Calculated properties

| compound | space group | functional | remark | net magnetic moment μ [μB/atom] |
|---|---|---|---|---|
| C14H12CoN2O10 | P-1 | LDA+U | doubtful: the run may have ended in a false, metastable or unconverged electronic or spin state | 0.0 |